DFT results

When gaseous Ti(allyl)Cl3⁺ (doublet, rearranged, cation of: (allyl)trichlorotitanium) is calculated with ωB97X-D3(BJ), the E_ZPE is 2.097 eV.

When the reaction Ta((CH3)3CN)(N(CH3)2)3* + H* → Ta((CH3)3CN)(N(CH3)2)2* + HN(CH3)2* on Al-terminated Al3Ta(110) is calculated with RPBE//rev-vdW-DF2, the barrier height from the separately adsorbed reactants is 0.98 eV.

When the reaction N-H* + Ru(EtCp)2 → N-Ru(EtCp)* + EtCpH (Ru(EtCp)2 = bis(ethylcyclopentadienyl)ruthenium) on TiN(111), with a full layer of NH in the places of the next N (0.93 nm² cell) is calculated with RPBE//r2SCAN+rVV10 (remark: r2SCAN+rVV10 missed its lab check on barriers; a structure isn't fully relaxed; crowded by its periodic images; the path was followed in a higher electronic state), the surface reaction barrier starting from the adsorbed state is 3.76 eV and the ΔETS (vs. separated reactants) is 4.20 eV.

We ran DD-PBE0 on HSE06 geometries on interstitial Tc (Tc_i) in c-silicon (charge -1, spin 1, about Td symmetry, nucleus: Si with 4 Si at 2.35 to 2.38 Å and 1 Tc at 2.72 Å, 2.72 Å from the atom with the most spin, mean of 6 alike) (remark: sensitive to the k-mesh; the isotropic part lacks core polarization) and found that its isotropic HFCC of ²⁹Si is 9.59 MHz and its anisotropic ²⁹Si hyperfine constant b (A∥ = a + 2b) is -0.32 MHz.